| compound | case | method | remark | core-level Ga 2p binding-energy shift (relative to its element's mean in the defect-free film) [eV] |
|---|---|---|---|---|
| a-Ga2O3 | Ga atom (neighbours O at 1.83, 1.85, 1.86, 1.93 and 2.31 Å; nearest metal Ga at 2.94 Å; 1.93 Å from the defect) at an O vacancy (charge +2; the missing O was bonded to 3 Ga; nearest metals Ga at 1.9 Å, Ga at 2.2 Å, Ga at 2.9 Å, Ga at 3.0 Å and Ga at 3.2 Å) | LAK ΔSCF on r2SCAN geometries | not checked against measurements; a learned potential made the glass; includes a lasting rearrangement of the glass; without the cell's charged background, about 0.2 eV higher per unit of positive charge | 0.50 |
| amorphous Ga-Zn oxide (Ga:Zn = 2:1) | Ga atom (with a share of the trapped electrons; neighbours O at 1.85, 1.86 and 1.93 Å; nearest metal Ga at 2.47 Å; 4.62 Å from the defect) at interstitial H (charge -1; as a hydroxyl; nearest metals Ga at 2.5 Å, Ga at 2.7 Å, Ga at 3.1 Å, Ga at 3.3 Å and Ga at 3.3 Å) | HSE06 ΔSCF on r2SCAN geometries | not checked against measurements; a learned potential made the glass; metals trap two of the electrons; includes a lasting rearrangement of the glass; without the cell's charged background, about 0.2 eV higher per unit of positive charge | -0.28 |